DFT results

When Ta2Nb2VN5 (space group P-6m2) (+1.5% biaxial strain in the (0001) plane) is calculated with r2SCAN meta-GGA, the volume per atom is 10.7 Å^3/atom.
We ran SCAN on RaCrS<sub>2</sub> (space group P4/nmm, No. 129) (FM) and found that its DOS within ~0.4 eV of E<sub>F</sub> is 0.177 states/eV per atom, its spin polarisation of the electronic states near the Fermi level is 98.67 % and its maximum site-projected spin moment is 3.674 μB.
When C6H4ClNO2 (space group P1) (at 4 GPa) is calculated with PET-OMat-S+D3(BJ) (machine-learned potential) (remark: without LO-TO splitting), the highest-frequency Γ mode without LO–TO splitting is 3192 cm^-1.
We ran mBEEF on Sc6Zn6SnSi2 (space group C2/m) (remark: doubtful: it includes the strain energy of another functional's geometry) and found that its enthalpy of formation is -0.44 eV per atom.